Calculated properties

HSE06 run on hexagonal MgCo6P4 (magnesium cobalt phosphide) [P-6m2], phosphorus-site sulfur (S(P)) (9-fold site), 1 in every 12 substituted finished: DOS near E_F (about ±0.4 eV) = 0.382 states/eV per atom
MS1 run on hexagonal Ca-Ag-Ga compound CaAg3Ga2 [P6/mmm] finished: DOS near E_F (about ±0.4 eV) = 0.371 states/eV per atom
r²SCAN run on rhombohedral V3CoGaSe8 (vanadium cobalt gallium selenide) [R3m], neutral vacant vanadium site (Va(V)), 26-atom supercell finished: DOS near E_F (about ±0.4 eV) = 0.347 states/eV per atom, spin polarisation in the vicinity of the Fermi level = 39.06 %, net μ_spin per cell = 5.139 μB, largest atomic spin magnetic moment = 1.750 μB
HSE06 run on La2Cu4Ga3Sn [P-4m2] finished: DOS near E_F (about ±0.4 eV) = 0.430 states/eV per atom
LDA run on trigonal Ru-Rh-Pt compound RuRh4Pt7 [P-3m1], platinum-site copper (Cu(Pt)) (site 1 of 4), doped with 3.57% copper finished: DOS near E_F (about ±0.4 eV) = 1.499 states/eV per atom
r²SCAN run on Zr3In [P63/mmc], neutral In-on-Zr antisite (site 2 of 2), 32-atom cell (remark: doubtful: the average over energy may be far from the value at the Fermi level itself, and can even change the other way) finished: DOS near E_F (about ±0.4 eV) = 0.912 states/eV per atom
r2SCAN+D3(BJ)-ATM run on orthorhombic Ti3S (titanium sulfide) [Cmcm], sulfur-site phosphorus (P(S)), 1 in every 6 substituted finished: DOS near E_F (about ±0.4 eV) = 0.722 states/eV per atom
r2SCAN+D3(BJ) run on trigonal VSnS2Se2 [P-3m1] finished: DOS near E_F (about ±0.4 eV) = 0.316 states/eV per atom, spin polarisation in the vicinity of the Fermi level = 82.22 %, largest atomic spin magnetic moment = 1.369 μB